Simulation summary

DFT (LDA) gives Ga3In3N4Sb2 (space group P3m1) (remark: doubtful: it includes the strain energy of another functional's geometry) a formation energy of -0.21 eV per atom.

PBE+D3(BJ) gives beta-Bi2Pd (-1.2% uniaxial strain along [110]) a density of states within about 0.2 eV of the Fermi level of 0.397 states/eV per atom, a mean Fermi velocity of 9.071 10⁵ m/s, an energy relative to the unstrained cell of 0.734 meV/atom and a uniaxial stress, positive in tension of -0.690 GPa.